Task: estimate the HSE06 hybrid DFT result for LaPa7O19 (space group R3m).
Answer: theoretical band gap 3.39 eV

Task: estimate the r2SCAN meta-GGA result for Ba4Rh6O19 (space group I23).
Answer: volume 14.1 Å³/atom

Q: What does r2SCAN+rVV10 give for Er2HfS5 (space group C2/m)?
A: The density is 5.71 g/cm³ and the energy above competing phases is 47 meV/atom.

Q: What does r2SCAN meta-GGA give for V5O4S (space group P63/mmc)?
A: The shear modulus is 99 GPa and the Young's modulus is 249 GPa.